First-principles data

Task: estimate the r2SCAN+rVV10 result for monoclinic (P21/c) Hf0.5Zr0.5O2 with Mg on 3.12% of the cation sites and compensating vacancies on 1.56% of the O sites (clamped to the polar phase's (111) plane at -2% biaxial strain, in its own lowest orientation, one quasi-random Zr16Hf15MgO63 cell) (remark: the monoclinic phase is strongly distorted).
Answer: effective CN of Mg 5.4, average bond length lav of Mg 2.092 Å, effective CN of Hf 6.4, average bond length lav of Hf 2.110 Å, effective CN of Zr 6.3 and average bond length lav of Zr 2.124 Å

Q: What does r2SCAN+rVV10 give for Mg-doped monoclinic HfO2 (P21/c) with Mg on 3.12% of cation sites and charge-compensating vacancies on 1.56% of O sites (film constrained in plane to the (111) net of the polar phase, biaxially strained by -1%, own lowest-energy orientation, alloy modeled by one Hf31MgO63 SQS) (remark: the monoclinic phase is strongly distorted)?
A: The effective CN of Mg is 5.3, the average bond length lav of Mg is 2.092 Å, the effective CN of Hf is 6.3, the average bond length lav of Hf is 2.110 Å, the effective CN of O is 3.3 and the average bond length lav of O is 2.113 Å.